1. e + Ni(CO)(PH3) → PH3 + Ni(CO)+ + 2e (dissociative ionization, gas phase): r²SCAN-D4//ωB97X-D3(BJ) (remark: not checked against measurements; the double hybrid and the other functionals disagree) Eth (thermochemical, 0 K) 9.76 eV
2. gas-phase ion-pair formation e⁻ + As(tBu)Cl2 → AsCl2⁻ + tBu⁺ + e⁻: CCSD(T)//ωB97X-D3(BJ) (remark: not checked against measurements; a ground state's spin is unsure) Eth (thermochemical, 0 K) 7.58 eV
3. gas-phase dissociative electron attachment e⁻ + SnH2(OMe)2 → SnH(OMe)2⁻ + H: ωB97M-V//ωB97X-D3(BJ) (remark: not checked against measurements) Eth (thermochemical, 0 K) 0.49 eV
4. polar dissociation of an isolated GaH2Br molecule to GaH2⁺ and Br⁻ by electron impact: PBE0-D3(BJ)//ωB97X-D3(BJ) (remark: not checked against measurements) Eth (thermochemical, 0 K) 7.73 eV
5. gas-phase DEA reaction e⁻ + ZrF → Zr⁻ + F: CCSD(T)//ωB97X-D3(BJ) (remark: not checked against measurements; a ground state's spin is unsure; an atom's spin-orbit lowering may be too small) Eth (thermochemical, 0 K) 6.12 eV
6. gas-phase dissociative ionization e⁻ + TaCl5(thf) → TaCl5 + THF⁺ + 2 e⁻, thf: tetrahydrofuran: PBE0-D3(BJ)//ωB97X-D3(BJ) (remark: not checked against measurements) Eth (thermochemical, 0 K) 10.11 eV
7. Zr–O bond cleavage on electron attachment to gas-phase ZrO giving O⁻ and neutral Zr: PBE0-D3(BJ)//ωB97X-D3(BJ) (remark: not checked against measurements; a ground state's spin is unsure; an atom's spin-orbit lowering may be too small) Eth (thermochemical, 0 K) 6.39 eV
8. gas-phase dissociative electron attachment e⁻ + NtBu → (CH3)2CN + CH3⁻, parent molecule: tert-butylnitrene: r²SCAN-D4//ωB97X-D3(BJ) (remark: not checked against measurements) Eth (thermochemical, 0 K) 0.74 eV